Computed values

At the MACE-MPA-0 (machine-learned potential) level, LaPd₂Ti (space group #123) shows a lowest optical phonon at the zone centre (negative if imaginary) of 65.84 cm⁻¹.